Calculated properties

crystal  case  method  remark  ⁶⁹Ga A-tensor eigenvalue of least magnitude [MHz]  ⁶⁹Ga principal hyperfine coupling constant (second largest in magnitude) [MHz]  ⁶⁹Ga principal hyperfine coupling constant (largest in magnitude) [MHz]
β-Ga$_2$O$_3$  lithium at the gallium position paired with silicon at the gallium position (LiGa–SiGa), charge +1, spin 1, on the Ga site with 4 O at a mean 1.84 Å and the Ga site with 4 O at a mean 1.84 Å, about C1 symmetry, nucleus: Ga with 6 O at 1.93 to 2.07 Å, 2.03 Å from the atom with the most spin  HSE06  the isotropic part lacks core polarization  -30.8  -31.2  -32.2
GaN  magnesium at the gallium position paired with a fluorine interstitial defect ($\mathrm{Mg_{Ga}}$–$\mathrm{F_{i}}$), charge -1, spin 1/2, about Cs symmetry, nucleus: Ga with 4 N at 1.95 to 1.96 Å, 1.95 Å from the atom with the most spin, mean of 2 alike  HSE06  the isotropic part lacks core polarization  -73.1  -74.4  -79.4
GaAs  arsenic on the gallium site paired with gallium on the arsenic site (AsGa–GaAs), charge -1, spin 1/2, about C3v symmetry, nucleus: Ga with 4 As at 2.44 to 2.46 Å, 2.46 Å from the atom with the most spin, mean of 6 alike  HSE06  this charge is never the stable one; rough, as it's sensitive to the k-mesh; the isotropic part lacks core polarization  31.9  33.6  40.9
GaP  lithium at the gallium position (LiGa), charge -1, spin 1/2, about C3v symmetry, nucleus: Ga with 4 P at 2.33 to 2.38 Å, 6.01 Å from the atom with the most spin, mean of 3 alike  HSE06  rough, as it's sensitive to the k-mesh; the isotropic part lacks core polarization  -0.57  -0.69  10.7